Calculated properties

| formula | symmetry | case | method | remark | surface formation energy [J m-2] | lab value |
|---|---|---|---|---|---|---|
| ordered In0.5Al0.5As0.5Sb0.5(11-20) | P3m1 | 6.4 Å thin film | DFT (PBEsol) | doubtful: it includes the strain energy of another functional's geometry | 0.44 | - |
| PtTe2(10-10) | P-3m1 | 7.0 Å thin film | DFT (PBE) | doubtful: it includes the strain energy of another functional's geometry | 0.33 | - |
| hcp Zn(0001) | - | 9.9 Å thin film | MS2 | - | 0.48 | surface energy = 0.575 J/m² (hcp, single crystal, (0001) face, cleavage) |
| rock-salt ScN | Fm-3m | (001) surface, 13.5 Å film | DFT (PBE) | doubtful: it includes the strain energy of another functional's geometry | 1.23 | - |
| CsMnP(100) | P4/nmm | 3.8 Å thin film | DFT (PBEsol) | - | 0.65 | - |
| CaHfO2F2 | R3m | (11-20) surface, 3.7 Å film | SevenNet-l3i5 (machine-learned potential) | - | 0.45 | - |
| Ta(110) | Im-3m | 9.3 Å thin film | RPBE | doubtful: it includes the strain energy of another functional's geometry | 2.28 | Ta (Im-3m): mean surface energy = 2.5 J/m² (solid at melting point) |
| AlLi2Pd(110) | F-43m | 8.6 Å thin film | r2SCAN meta-GGA | doubtful: it includes the strain energy of another functional's geometry | 1.04 | - |
| O4SiZr(110) | I4_1/amd | 4.7 Å thin film | DFT (PBEsol) | - | 1.29 | - |
| ordered Mg0.5Zn0.5O(11-20) | R3m | 8.1 Å thin film | DFT (PBE) | doubtful: it includes the strain energy of another functional's geometry | 1.14 | - |
| B2CoNi(110) | Amm2 | 4.1 Å thin film | DFT (PBE) | doubtful: it includes the strain energy of another functional's geometry | 1.74 | - |
| Al3NiRu(110) | I4mm | 8.7 Å thin film | DFT (PBE) | - | 1.53 | - |